DFT results

VPd14Ag in P4/mmm, #123 was studied in r2SCAN meta-GGA, where its saturation magnetization equals 0.028 T and its spin polarization at the Fermi level equals -42 %.